DFT-r2SCAN run on Ti4ZnGa3 (space group Fmmm), (102) surface, ending in Ti4ZnGa3 over Ti4ZnGa3 finished: Δz of surface Ga (positive away from the slab center) = 0.02 Å, Δz of surface Ti (positive away from the slab center) = -0.02 Å, Δz of surface Zn (positive away from the slab center) = -0.04 Å
DFT-r2SCAN run on CsSrF3 (space group Pm-3m), (210) surface, ending in half a plane of CsF over SrF2 finished: Δz of surface Cs (positive away from the slab center) = -0.36 Å, Δz of surface F (positive away from the slab center) = -0.46 Å
r²SCAN+rVV10 run on (0 1 -1) triclinic C14H14CuN4O8 surface (space group P-1, triclinic), H-terminated, with H (out of CH), C (out of CH), O, H (out of CH), CN, C (out of CH) and CH beneath finished: Δz of surface H (positive away from the slab center) = -0.27 Å
DFT-r2SCAN run on (1 1 0) orthorhombic NiSi surface (space group Pmmn, orthorhombic), NiSi-terminated, with NiSi beneath finished: Δz of surface Ni (positive away from the slab center) = -0.06 Å, Δz of surface Si (positive away from the slab center) = 0.06 Å
DFT-r2SCAN run on (0 1 0) orthorhombic CaLa3O4Se3 surface (space group Amm2, orthorhombic), CaLa3O4Se3-terminated, with CaLa3O4Se3 beneath finished: Δz of surface Ca (positive away from the slab center) = -0.37 Å, Δz of surface La (positive away from the slab center) = -0.17 Å, Δz of surface O (positive away from the slab center) = -0.11 Å
r²SCAN+rVV10 run on Sc2SbTe (space group P4/mmm), (100) surface, ending in half a plane of ScTe over ScSb finished: Δz of surface Sc (positive away from the slab center) = -0.45 Å, Δz of surface Te (positive away from the slab center) = 0.16 Å
DFT-r2SCAN run on (3 3 1) α-Li2O surface, Li-terminated, with O beneath finished: Δz of surface Li (positive away from the slab center) = -0.02 Å
DFT-r2SCAN run on V7O13 (space group P-1), (103) surface, ending in half a plane of O over half a plane of O and O finished: Δz of surface O (positive away from the slab center) = -0.15 Å
r²SCAN+rVV10 run on (1 0 1) tetragonal LaPdSb2 surface (space group P4/nmm, tetragonal), Sb-terminated, with PdSb beneath finished: Δz of surface Sb (positive away from the slab center) = 0.15 Å
r²SCAN+U run on (0 1 0) orthorhombic Ca2MoO4 surface (space group Pbca, orthorhombic), O-terminated, with Ca beneath finished: Δz of surface O (positive away from the slab center) = -0.20 Å
r²SCAN+rVV10 run on (0 1 1) triclinic C16H12CdN10S2 surface (space group P-1, triclinic), H-terminated, with CH beneath finished: Δz of surface H (positive away from the slab center) = -0.88 Å
DFT-r2SCAN run on (11-20) rhombohedral ordered ZnSe0.75S0.25 surface (space group R3m, rhombohedral), Zn4Se3S-terminated, with Zn4Se3S beneath finished: Δz of surface S (positive away from the slab center) = -0.11 Å, Δz of surface Se (positive away from the slab center) = 0.23 Å
DFT-r2SCAN run on (1 0 1) tetragonal MgPt5As surface (space group P4/mmm, tetragonal), terminated by a half layer of Pt, with Pt and Pt beneath finished: Δz of surface Pt (positive away from the slab center) = -0.28 Å
r²SCAN+rVV10 run on Cd3ZnTe4 (space group I-42m), (102) surface, ending in Te over Cd3ZnTe2 finished: Δz of surface Te (positive away from the slab center) = 0.22 Å
DFT-r2SCAN run on (1 0 0) monoclinic SrMgB2O5 surface (space group P21/c, monoclinic), O-terminated, with O and MgB beneath finished: Δz of surface O (positive away from the slab center) = 0.04 Å
DFT-r2SCAN run on (10-12) trigonal Sr3Mg2Cu2As4 surface (space group P-3m1, trigonal), terminated by a half layer of Sr, with Cu beneath finished: Δz of surface Sr (positive away from the slab center) = -0.42 Å